Calculated properties

Compound, Symmetry, Functional, net magnetization [Bohr magnetons per atom]
Ba2CaCoV2F14, C2/c, r2SCAN+U, 0.00